Simulation summary

| Compound | System | Method | Result |
|---|---|---|---|
| α-Ga<sub>2</sub>O<sub>3</sub> | - | PBEsol | Ga-O bond length (3 nearest O atoms) 1.93 Å; Ga–O bond-stretching force constant (3 nearest O neighbours) 6.1 eV/Å²; 4th to 6th shortest Ga–O interatomic distance 2.08 Å; Ga–O stretching force constant for the 4th to 6th nearest O atoms 1.3 eV/Å² |
| sapphire (Al<sub>2</sub>O<sub>3</sub>) | Ga<sub>Al</sub>, q = -2, Ga displaced from the lattice site after relaxation | r2SCAN | interatomic distance from Ga to each of its 3 nearest O among the neighbours of Ga and of its original site 2.11 Å; longitudinal force constant between Ga and each of the 3 nearest O atoms neighboring it or its starting site 3.8 eV/Å²; interatomic distance between Ga and the 4th through 6th closest of the oxygen atoms adjacent to it or to its unrelaxed position 2.50 Å; radial force constant for the 4th to 6th shortest Ga–O contacts (counting O atoms neighbouring Ga or its unrelaxed site) 0.5 eV/Å² |
| c-In<sub>2</sub>O<sub>3</sub> | Ga<sub>In</sub>, +2 charge state, on the S<sub>6</sub> indium site | PBEsol | Ga-O bond length (2 nearest O atoms) 1.88 Å; Ga–O distance (3rd nearest O atom) 1.90 Å; Ga–O distance (4th nearest O atom) 2.08 Å; Ga–O distance (5th nearest O atom) 2.11 Å; Ga–O distance (6th nearest O atom) 2.45 Å |